Calculated properties

Ti4As3 in I-43d | PBEsol | calculated band gap: 0.00 eV
corundum-type Ti2O3 in R-3c, (11-23) surface | r2SCAN | surface energy: 1.57 J/m²
MgScCrS4 in Imma, (1 1 0) surface plane | r2SCAN | ionisation energy: 5.65 eV
CaSc4O6 in Cmcm, (1 3 0) surface plane | r2SCAN | WF: 2.54 eV
Zr2ZnN in Cmcm | r2SCAN | calculated band gap: 0.00 eV
sillenite-type Bi12TiO20, (3 1 0) surface plane | r2SCAN | surface energy: 0.53 J/m²
MnRh4Ge2 in R-3m | r2SCAN | formation energy from the elements: -0.53 eV/atom
Cr2Ga in I4/mmm | r2SCAN | V/N: 13.6 Å3/atom